CH₃CH(CH₃)OH on Ir(111) in the presence of preadsorbed Cp (1.9 × 10¹⁴ cm⁻²), 1.61 nm² cell; rev-vdW-DF2 (remark: this method missed its lab check on clean surfaces; the layer has a lower arrangement that the search missed; the clean surface's cell may differ in width; it binds differently on the clean surface); ΔΔE_ads vs. clean surface (positive = weaker binding): 0.18 eV
BH2 adsorbed on Ru(10-15) precovered with 1.8 acac per nm², 1.69 nm² cell, acac: acetylacetonate; optB88-vdW//rev-vdW-DF2 (remark: the same calculation in rev-vdW-DF2 missed its lab check on clean surfaces; the clean surface's cell may differ in width); ΔΔE_ads vs. clean surface (positive = weaker binding): -0.23 eV
RhCl(PF₃)₂ on CO/Rh(111) at a precoverage of 7.6 CO/nm², 1.57 nm² cell; r²SCAN+rVV10//rev-vdW-DF2 (remark: the same calculation in rev-vdW-DF2 missed its lab check on clean surfaces; it may split as it lands; the slab's lower magnetic state isn't used); ΔΔE_ads vs. clean surface (positive = weaker binding): 0.74 eV
Mo(PhEt)2 adsorbed on Mo(321) precovered with 9.0 NH per nm², 1.67 nm² cell, PhEt: ethylbenzene; r²SCAN+rVV10//rev-vdW-DF2 (remark: the same calculation in rev-vdW-DF2 missed its lab check on clean surfaces; an adsorbate's ring lies on the surface, and has nearly left its metal; the search may have missed a lower arrangement of the layer; it binds differently on the clean surface); ΔΔE_ads vs. clean surface (positive = weaker binding): 5.52 eV